Computed values

r²SCAN run on amorphous InGaZnO4 of low density (5.24 g/cm³), O atom (bonded to 3 In; 3.57 Å from the defect) at an O vacancy holding one H (charge -1; as H on metal; the missing O was bonded to 2 In and 2 Zn; nearest metals In at 1.5 Å, In at 2.1 Å, Zn at 2.5 Å, Zn at 2.6 Å and Ga at 3.9 Å) (remark: not checked against measurements; a learned potential made the glass; metals trap two of the electrons, and in HSE06 such forms are almost never as stable as charge +1; without the cell's charged background, about 0.2 eV higher per unit of positive charge; with the core hole its sign may differ) finished: O 1s binding energy shift without final-state effects, relative to the O average in the defect-free film = -0.42 eV, O 1s binding energy shift in the initial-state approximation, relative to the same atom without the defect = 0.07 eV